DFT results

trigonal In2Ga2S2TeSe [P3]
functional: PBEsol+D3(BJ)
remark: doubtful: it includes the strain energy of another functional's geometry
energy per atom referenced to the P31m atomic arrangement: -0.030 meV per atom

rhombohedral LiInO2 [R-3m], uniaxial [0001] strain of +1.5%, laterally clamped
functional: PET-OMAD-S (machine-learned potential)
strain energy: 1.011 meV per atom
longitudinal stress in uniaxial tension (+) or compression (−): 1.985 GPa

monoclinic TiV3O8 [P2/m], at a pressure of 10 GPa
functional: DFT (r2SCAN)
magnetization M: 0.25 μ_B/atom

tetragonal Li4NaF5 [I4/mmm]
functional: DFT-PBEsol
bulk modulus B0: 62 GPa

Co [Fd-3m]
functional: PBE+rVV10L
magnetization M: 1.73 μ_B/atom
experiment: Co (phase not stated): saturation moment per atom 1.72 μB (saturation, low temperature)

rock-salt SiC [Fm-3m]
functional: DFT-PBEsol
density of states within about 0.2 eV of the Fermi energy: 0.138 states/eV per atom
Fermi-surface average of vF: 5.172 10⁵ m/s

Ti3SiGe4 [P3m1], on the lattice of Sn3SiGe4
functional: DFT-PBE
magnetization M: 0.54 μ_B/atom

CdSiSeTe2, sheet, -1% uniaxial strain in its plane, at right angles to a shortest lattice vector
functional: DFT-PBE
remark: doubtful
density of states within about 0.2 eV of the Fermi energy: 0.369 states/eV per atom

monoclinic RuCoIr2Si8 [P2/m], in the RuCoNi2Si8 lattice
functional: DFT (r2SCAN)
calculated band-gap energy: 0.00 eV

orthorhombic Al2TaNbO8 [Pnc2]
functional: DFT-PBE
hole effective mass mh* harmonically averaged over directions: 1.464 mₑ

tetragonal TiWPtCu [P4mm]
functional: DFT-PBEsol
E_f: -0.18 eV atom⁻¹

orthorhombic GeSi2O6 [C222], uniaxial [001] strain of +1%, laterally clamped
functional: DFT (r2SCAN)
mean nearest-neighbour distance: 1.626 angstrom
minimum distance from Ge to its nearest neighbors: 1.730 angstrom
maximum first-shell Ge–neighbour separation r_max: 1.730 angstrom